With DFT-PBEsol, we obtain for the neutral tungsten vacancy in NbWSi2C4 (P3m1) (32-atom cell, from the pure elements) a formation energy of 2.61 eV.
With r²SCAN+D3(BJ), we obtain for neutral antisite tellurium on the indium sublattice (site 3 of 3) in indium monotelluride (InTe) (C2/m) (36-atom cell, In-rich) (remark: doubtful) a formation energy of 3.04 eV.
Calculations on the neutral magnesium vacancy (site 1 of 2) in Mg3Pd12Al (P4/mmm) (32-atom cell, from the pure elements) with DFT-r2SCAN yield a formation energy of 3.13 eV.
Calculations on neutral antisite gold on the silicon sublattice in LaAuSi (P63mc) (24-atom cell, from the pure elements) with DFT-HSE06 (remark: doubtful: it includes the strain energy of another functional's geometry) yield a formation energy of 0.82 eV.
Calculations on the neutral phosphorus vacancy (next to 3 Al and 1 In) in InAlPSb (R3m) (32-atom cell, from the pure elements) with r²SCAN+D3(BJ)-ATM (remark: doubtful) yield a formation energy of 2.15 eV.
Calculations on neutral antisite ruthenium on the vanadium sublattice in V6RuPd (Pm-3) (32-atom cell, from the pure elements) with MACE-MPA-0 (machine-learned potential) yield a formation energy of 0.04 eV.
Calculations on a neutral Mn interstitial in Rb2Mn3Se4 (Ibam) (36-atom cell, from the pure elements) with DFT-PBEsol (remark: not the ground state) yield a formation energy of 1.02 eV.
With DFT-r2SCAN, we obtain for the neutral gold vacancy in Nb5Au2 (I4/mmm) (35-atom cell, Nb-rich) a formation energy of 1.20 eV.
With MACE-MPA-0 (machine-learned potential), we obtain for the neutral iodine vacancy in HfTiI6 (P-31m) (24-atom cell, from the pure elements) (remark: doubtful: it includes the strain energy of another functional's geometry) a formation energy of 2.46 eV.
Calculations on a neutral Ba vacancy in Ba2TlNbO6 (R-3) (40-atom cell, from the pure elements) with DFT-PBEsol yield a formation energy of 9.05 eV.
With MACE-MPA-0 (machine-learned potential), we obtain for a neutral oxygen interstitial defect in Ba2HgPSb (P-1) (30-atom cell, from the pure elements) a formation energy of -3.03 eV.
Calculations on a neutral Sb interstitial in Ga6PSb5 (Pmm2) (24-atom cell, from the pure elements) with PBEsol+D3 (remark: doubtful: it includes the strain energy of another functional's geometry) yield a formation energy of 2.85 eV.
Calculations on neutral antisite silicon on the magnesium sublattice in Mg2IrSi2 (P4/mbm) (40-atom cell, from the pure elements) with DFT-PBEsol yield a formation energy of 0.95 eV.
Calculations on a neutral O interstitial in MgCdIn4O8 (C2/m) (28-atom cell, from the pure elements) with DFT-HSE06 (remark: doubtful: it includes the strain energy of another functional's geometry) yield a formation energy of 1.64 eV.
Calculations on a neutral Pd-on-Ta antisite in HfTaPd6 (P63/mmc) (48-atom cell, from the pure elements) with MS-B86bl (remark: doubtful: it includes the strain energy of another functional's geometry) yield a formation energy of 0.53 eV.
With DFT-r2SCAN, we obtain for a neutral Pb interstitial in MgPb2S2Se (I4/mmm) (30-atom cell, from the pure elements) a formation energy of 2.55 eV.